hydroxylated monoclinic HfO₂(1̄11) with terminal and bridging OH densities of 2.3 and 2.3 nm⁻² respectively, those unreacted O-H bonds that were held in place (4 per cell) around the step O-H* + ZnEt2 → O-ZnEt* + C2H6, simulation cell of 1.3 nm²
functional: finite-field PBEsol
remark: not checked against measurements; the product may have lower forms; each bond is taken as a local mode
summed IR stretch intensity (after the step, E ⊥ surface): 81 km/mol

InGaZnO₄ (amorphous, surface OH: 6.9 nm⁻²), those unreacted O-H bonds that were held in place (6 per cell) around the step O-H* + SiMe3(NMe2) → O-SiMe3* + HNMe2, simulation cell of 1.2 nm²
functional: finite-field PBEsol
remark: not checked against measurements; one small patch, and a learned potential made the glass; each bond is taken as a local mode
summed IR stretch intensity (before the step, E ⊥ surface): 86 km/mol

α-cristobalite SiO2(101) with 4.9 single silanols per nm², those unreacted O-H bonds that were held in place (7 per cell) around the step O-MoCl4* + AlMe3 → O-MoMeCl3* + AlMe2Cl (earlier: MoCl5 binds at O-H and loses Cl as HCl), 1.6 nm² cell
functional: finite-field PBEsol
remark: not checked against measurements; the product may have lower forms; each bond is taken as a local mode
summed IR stretch intensity (after the step, E ⊥ surface): 335 km/mol

AlN(101̄0) with all Al on-top sites singly occupied by OH and all N on-top sites by H, those unreacted O-H bonds that were held in place (2 per cell) around the step O-H* + HfCl4 → O-HfCl3* + HCl, simulation cell of 0.9 nm²
functional: finite-field PBEsol
remark: not checked against measurements; the product may have lower forms; each bond is taken as a local mode
summed IR stretch intensity (after the step, E ⊥ surface): 26 km/mol